Simulation summary

trigonal SiBiP (P3m1)
functional: r2SCAN+rVV10
layer spacing in the crystal: 7.15 Å
shortest contact between layers: 3.94 Å

monoclinic CuSO<sub>3</sub> (C2/m)
functional: r2SCAN+rVV10
layer spacing in the crystal: 5.98 Å
shortest contact between layers: 3.20 Å

monoclinic RhTiTe<sub>4</sub> (C2/m)
functional: r2SCAN+rVV10
layer spacing in the crystal: 6.83 Å
shortest contact between layers: 4.01 Å

monoclinic Ba<sub>6</sub>Rh<sub>2</sub>Cu (C2/m)
functional: r2SCAN+rVV10
layer spacing in the crystal: 7.24 Å
shortest contact between layers: 4.53 Å

triclinic Co(AsF<sub>6</sub>)<sub>2</sub> (P-1)
functional: r2SCAN+U+rVV10
layer spacing in the crystal: 7.95 Å
shortest contact between layers: 2.82 Å

monoclinic SbAs<sub>2</sub> (C2/m)
functional: r2SCAN+rVV10
layer spacing in the crystal: 5.50 Å
shortest contact between layers: 3.61 Å

monoclinic Rh<sub>2</sub>ZrTe<sub>3</sub> (P2<sub>1</sub>/m)
functional: r2SCAN+rVV10
layer spacing in the crystal: 6.44 Å
shortest contact between layers: 3.53 Å

Ca6RhPd (C2/m)
functional: r2SCAN+rVV10
layer spacing in the crystal: 5.86 Å
shortest contact between layers: 3.95 Å